DFT results

At the r2SCAN level, the (110) surface of MgAu2Bi in P4/mmm (7.3 Å film) shows an average DOS within approximately ±0.2 eV of the Fermi level of 0.364 states/eV per atom.
At the r2SCAN level, CuZnGaS3 in Cm shows a ΔE_f of -0.80 eV atom⁻¹.
At the PBEsol level, the (11-20) face of CrMoCN in P-3m1, #164 (thickness t = 6.9 Å) (remark: doubtful: differences from other cells or methods may come from unequal k-meshes, smearings or other settings) shows a largest local magnetic moment (spin contribution) of 0.962 μB.
According to AM05, the Li_i⁰ defect in Ba6Os2N6O in R-3, #148 (30 atoms/cell) has an average DOS within approximately ±0.4 eV of the Fermi level of 0.595 states/eV per atom, a total spin magnetic moment of the cell of 0.001 μB and a largest local magnetic moment (spin contribution) of 0.001 μB.